With r2SCAN+rVV10, we obtain for amorphous Ca40Si40Al20 oxynitride with 28% N (remark: a learned potential made the glass) a density of 2.923 g/cm3, an elastic modulus (E) of 98.9 GPa, an average cation coordination of 4.87, an average nearest-neighbor bond length of 2.078 Å and an energy of formation ΔE<sub>f</sub> of -2.66 eV/atom.
With HSE06 hybrid DFT, we obtain for non-crystalline Ge<sub>31</sub>Sb<sub>14</sub>Se<sub>55</sub> (at.%) (remark: a learned potential made the glass) a calculated E<sub>g</sub> (without band tails) of 1.92 eV.
Calculations on non-crystalline ZrO<sub>2</sub>–TiO<sub>2</sub>–HfO<sub>2</sub>–La<sub>2</sub>O<sub>3</sub> (38.9 mol% ZrO<sub>2</sub>, 29.2 mol% TiO<sub>2</sub>, 23.8 mol% HfO<sub>2</sub>, 8.1 mol% La<sub>2</sub>O<sub>3</sub>) with r2SCAN with HSE06's shift (remark: a learned potential made the glass) yield a calculated optical band gap (Tauc) of 4.50 eV and a n at 633 nm of 2.167.
Calculations on non-crystalline SnO<sub>2</sub>–Al<sub>2</sub>O<sub>3</sub>–In<sub>2</sub>O<sub>3</sub> (63 mol% SnO<sub>2</sub>, 21.9 mol% Al<sub>2</sub>O<sub>3</sub>, 15.1 mol% In<sub>2</sub>O<sub>3</sub>) with r2SCAN meta-GGA (remark: a learned potential made the glass) yield a dielectric constant κ (static) of 13.5.
With r2SCAN with HSE06's shift, we obtain for non-crystalline Si<sub>0.83</sub>Al<sub>0.17</sub>O<sub>0.23</sub>N<sub>1.12</sub> (remark: a learned potential made the glass) a calculated optical band gap (Tauc) of 4.62 eV and a n at 633 nm of 1.966.
Calculations on non-crystalline Al<sub>2</sub>O<sub>3</sub>–SiO<sub>2</sub>–La<sub>2</sub>O<sub>3</sub> (35.6 mol% Al<sub>2</sub>O<sub>3</sub>, 51.9 mol% SiO<sub>2</sub>, 12.6 mol% La<sub>2</sub>O<sub>3</sub>) with r2SCAN with HSE06's shift (remark: a learned potential made the glass) yield a n at 633 nm of 1.674.
With r2SCAN meta-GGA, we obtain for non-crystalline ZrO<sub>2</sub>–Ta<sub>2</sub>O<sub>5</sub>–HfO<sub>2</sub> (72.8 mol% ZrO<sub>2</sub>, 15.6 mol% Ta<sub>2</sub>O<sub>5</sub>, 11.6 mol% HfO<sub>2</sub>) (remark: a learned potential made the glass) a dielectric constant κ (static) of 22.0.
With r2SCAN meta-GGA, we obtain for non-crystalline Ge<sub>23</sub>Sb<sub>11</sub>Se<sub>66</sub> (at.%) (remark: a learned potential made the glass) a dielectric constant κ (static) of 11.1.
Calculations on non-crystalline ZrO<sub>2</sub>–SiO<sub>2</sub> (70 mol% ZrO<sub>2</sub>, 30 mol% SiO<sub>2</sub>) with r2SCAN+rVV10 (remark: a learned potential made the glass) yield a density of 4.505 g/cm3, an elastic modulus (E) of 107 GPa, an average cation coordination of 5.67, an average nearest-neighbor bond length of 2.024 Å and an energy of formation ΔE<sub>f</sub> of -3.42 eV/atom.
With r2SCAN meta-GGA, we obtain for amorphous Fe60B23Zr17 (remark: a learned potential made the glass) a density of 7.049 g/cm3, a ⟨CN⟩ of 11.8, an average nearest-neighbor bond length of 2.568 Å and an energy of formation ΔE<sub>f</sub> of -0.0725 eV/atom.
Calculations on non-crystalline Si<sub>0.77</sub>Ca<sub>0.23</sub>O<sub>0.32</sub>N<sub>0.97</sub> with r2SCAN+rVV10 (remark: a learned potential made the glass) yield a density of 2.992 g/cm3, an elastic modulus (E) of 172 GPa, an average cation coordination of 4.52, an average nearest-neighbor bond length of 1.979 Å and an energy of formation ΔE<sub>f</sub> of -1.65 eV/atom.
Calculations on non-crystalline SiO<sub>2</sub>–Al<sub>2</sub>O<sub>3</sub>–MgO (50.9 mol% SiO<sub>2</sub>, 21.2 mol% Al<sub>2</sub>O<sub>3</sub>, 27.9 mol% MgO) with HSE06 hybrid DFT (remark: a learned potential made the glass) yield a calculated electronic gap counting tail states of 5.18 eV.
Calculations on non-crystalline Ge<sub>25</sub>Sb<sub>24</sub>Te<sub>23</sub>Se<sub>28</sub> (at.%) with r2SCAN meta-GGA (remark: a learned potential made the glass) yield a dielectric constant κ (static) of 30.4.
Calculations on amorphous In73Si27 oxide with r2SCAN+rVV10 (remark: a learned potential made the glass) yield a density of 5.755 g/cm3, an elastic modulus (E) of 98.3 GPa, an average cation coordination of 5.23, an average nearest-neighbor bond length of 2.048 Å and an energy of formation ΔE<sub>f</sub> of -2.14 eV/atom.
Calculations on non-crystalline Ga<sub>15</sub>Te<sub>85</sub> (at.%) with HSE06 hybrid DFT (remark: a learned potential made the glass) yield a calculated E<sub>g</sub> (without band tails) of 1.15 eV.
With r2SCAN+rVV10, we obtain for non-crystalline HfO<sub>2</sub>–ZrO<sub>2</sub>–Al<sub>2</sub>O<sub>3</sub> (60 mol% HfO<sub>2</sub>, 34.7 mol% ZrO<sub>2</sub>, 5.3 mol% Al<sub>2</sub>O<sub>3</sub>) (remark: a learned potential made the glass) a density of 7.642 g/cm3, an elastic modulus (E) of 147 GPa, an average cation coordination of 6.24, an average nearest-neighbor bond length of 2.094 Å and an energy of formation ΔE<sub>f</sub> of -3.66 eV/atom.
With r2SCAN with HSE06's shift, we obtain for non-crystalline Ge<sub>50</sub>Sb<sub>13</sub>Se<sub>16</sub>S<sub>21</sub> (at.%) (remark: a learned potential made the glass; this method failed a lab check: Tauc gap, between like materials) a calculated optical band gap (Tauc) of 0.481 eV.
With r2SCAN meta-GGA, we obtain for non-crystalline Ga<sub>2</sub>O<sub>3</sub>–SnO<sub>2</sub>–ZnO (25.8 mol% Ga<sub>2</sub>O<sub>3</sub>, 47.8 mol% SnO<sub>2</sub>, 26.4 mol% ZnO) (remark: a learned potential made the glass) a dielectric constant κ (static) of 13.9.
Calculations on non-crystalline ZnO-SnO<sub>2</sub> (molar ratio 79:21) with r2SCAN with HSE06's shift (remark: a learned potential made the glass) yield a n at 633 nm of 2.078.
With r2SCAN with HSE06's shift, we obtain for non-crystalline ZnO–Ga<sub>2</sub>O<sub>3</sub>–HfO<sub>2</sub>–SnO<sub>2</sub> (41.1 mol% ZnO, 14.3 mol% Ga<sub>2</sub>O<sub>3</sub>, 28.6 mol% HfO<sub>2</sub>, 16 mol% SnO<sub>2</sub>) (remark: a learned potential made the glass) a n at 633 nm of 2.002.
With r2SCAN+rVV10, we obtain for non-crystalline B<sub>2</sub>O<sub>3</sub>–Al<sub>2</sub>O<sub>3</sub>–SiO<sub>2</sub> (49.2 mol% B<sub>2</sub>O<sub>3</sub>, 17.5 mol% Al<sub>2</sub>O<sub>3</sub>, 33.3 mol% SiO<sub>2</sub>) (remark: a learned potential made the glass) a density of 2.081 g/cm3, an elastic modulus (E) of 39.8 GPa, an average cation coordination of 3.46, an average nearest-neighbor bond length of 1.523 Å and an energy of formation ΔE<sub>f</sub> of -2.73 eV/atom.
Calculations on amorphous In73Sn14Ga13 oxide with r2SCAN with HSE06's shift (remark: a learned potential made the glass) yield a n at 633 nm of 2.107.
Calculations on non-crystalline SiO<sub>2</sub>–CaO–TiO<sub>2</sub> (62 mol% SiO<sub>2</sub>, 29 mol% CaO, 9 mol% TiO<sub>2</sub>) with r2SCAN+rVV10 (remark: a learned potential made the glass) yield a density of 2.769 g/cm3, an elastic modulus (E) of 66.8 GPa, an average cation coordination of 4.73, an average nearest-neighbor bond length of 1.943 Å and an energy of formation ΔE<sub>f</sub> of -3.13 eV/atom.
With r2SCAN meta-GGA, we obtain for non-crystalline Ga<sub>12</sub>Ge<sub>25</sub>Te<sub>42</sub>Se<sub>21</sub> (at.%) (remark: a learned potential made the glass) a dielectric constant κ (static) of 20.8.
Calculations on non-crystalline Si<sub>15</sub>Se<sub>34</sub>S<sub>51</sub> (at.%) with r2SCAN+rVV10 (remark: a learned potential made the glass) yield a density of 2.717 g/cm3, an elastic modulus (E) of 10.2 GPa, a ⟨CN⟩ of 2.30, an average nearest-neighbor bond length of 2.191 Å and an energy of formation ΔE<sub>f</sub> of -0.206 eV/atom.
With r2SCAN+rVV10, we obtain for non-crystalline Ge<sub>17</sub>Sb<sub>33</sub>S<sub>50</sub> (at.%) (remark: a learned potential made the glass) a density of 4.109 g/cm3, an elastic modulus (E) of 23.9 GPa, a ⟨CN⟩ of 2.71, an average nearest-neighbor bond length of 2.478 Å and an energy of formation ΔE<sub>f</sub> of -0.159 eV/atom.
With a learned potential, we obtain for non-crystalline Ge<sub>37</sub>As<sub>17</sub>Se<sub>46</sub> (at.%) a density of 4.536 g/cm3, an atomic density of 35.97 atoms/nm³ and a ⟨r⟩ of 2.927.
Calculations on non-crystalline SiO<sub>2</sub>–SrO (58 mol% SiO<sub>2</sub>, 42 mol% SrO) with a learned potential yield a density of 3.321 g/cm3, an atomic density of 65.86 atoms/nm³ and a mean coordination of the cations of 5.207.
With r2SCAN with HSE06's shift, we obtain for non-crystalline Zr<sub>0.84</sub>La<sub>0.16</sub>O<sub>1.35</sub>N<sub>0.38</sub> (remark: a learned potential made the glass) a calculated optical band gap (Tauc) of 3.61 eV and a n at 633 nm of 2.339.
Calculations on non-crystalline ZnO–HfO<sub>2</sub>–MgO (50 mol% ZnO, 25 mol% HfO<sub>2</sub>, 25 mol% MgO) with r2SCAN+rVV10 (remark: a learned potential made the glass) yield a density of 6.255 g/cm3, an elastic modulus (E) of 106 GPa, an average cation coordination of 4.76, an average nearest-neighbor bond length of 2.026 Å and an energy of formation ΔE<sub>f</sub> of -2.54 eV/atom.
With r2SCAN meta-GGA, we obtain for non-crystalline In<sub>2</sub>O<sub>3</sub>-Ga<sub>2</sub>O<sub>3</sub>-ZnO (molar ratio 36.9:27:36.1) (remark: a learned potential made the glass) a dielectric constant κ (static) of 13.2.
Calculations on non-crystalline HfO<sub>2</sub>–MgO (90 mol% HfO<sub>2</sub>, 10 mol% MgO) with r2SCAN+rVV10 (remark: a learned potential made the glass) yield a density of 9.207 g/cm3, an elastic modulus (E) of 153 GPa, an average cation coordination of 6.31, an average nearest-neighbor bond length of 2.105 Å and an energy of formation ΔE<sub>f</sub> of -3.68 eV/atom.